Simulation summary

We ran PBEsol on HSE06 geometries on B on Al's site next to B on Al's site in wurtzite AlN (space group P63mc) (charge +1, spin 1/2, about C1 symmetry, nucleus: N with 1 B at 1.60 Å and 2 Al at 1.94 to 1.96 Å, with the most spin) and found that its ¹⁴N isotropic hyperfine coupling constant is 20.3 MHz, its nitrogen-14 anisotropic hyperfine parameter (A∥ − a)/2 is 32.7 MHz, its ¹⁴N nuclear quadrupole coupling constant is 4.26 MHz and its atomic spin population (Voronoi partitioning) is 0.704 electrons.